Computed values

According to DFT-r2SCAN, Mg₂Pt₉Au (P4/mmm) has a DOS(EF) of 0.86 per eV per atom. At the DFT-r2SCAN level, Hf2NiZnN (P4/nmm) shows a DOS(EF) of 0.36 per eV per atom. At the r2SCAN+rVV10 level, Ce₄N₂Te₂Se (C2/m) shows a DOS(EF) of 0.82 per eV per atom. At the DFT-r2SCAN level, YRhCu4 (F-43m) shows a DOS(EF) of 0.57 per eV per atom. At the r2SCAN+rVV10 level, BaSrPd₂As₂ (P-3m1) shows a DOS(EF) of 0.65 per eV per atom. According to DFT-r2SCAN, CaAgAs (P-62m) has a DOS(EF) of 0.003 per eV per atom. At the DFT-r2SCAN level, Ni3Pd3S8 (R-3m) shows a DOS(EF) of 0.43 per eV per atom. According to DFT-r2SCAN, Zr2Rh5Ge (Pbam) has a DOS(EF) of 0.45 per eV per atom. According to DFT-r2SCAN, Hf₄SiN₃ (P6₃/mmc) has a DOS(EF) of 0.35 per eV per atom. At the DFT-r2SCAN level, BaYTl2 (P4/mmm) shows a DOS(EF) of 0.62 per eV per atom. At the DFT-r2SCAN level, NiCuZn (I4mm) shows a DOS(EF) of 0.35 per eV per atom. According to DFT-r2SCAN, eta-Mo₃Co₃C has a DOS(EF) of 0.91 per eV per atom. According to DFT-r2SCAN, LaNiAl₄ (Cmcm) has a DOS(EF) of 0.33 per eV per atom. At the DFT-r2SCAN level, Sr₈AuGa₂ (Cm) shows a DOS(EF) of 0.62 per eV per atom. According to DFT-r2SCAN, FeCo5Ni12 (Cmmm) has a DOS(EF) of 0.79 per eV per atom. At the DFT-r2SCAN level, La₄CoRu (P2₁/c) shows a DOS(EF) of 0.65 per eV per atom.